DFT results

Q: What does HSE give for interstitial H in amorphous Ga-Zn oxide (Ga:Zn = 5:1) (mean over sites) (remark: a learned potential made the glass; not checked against measurements; the RPA puts such levels lower in energy)?
A: The level depth E_C − ε(+1/-1) with charge -1 limited to the hydride form is -0.27 eV.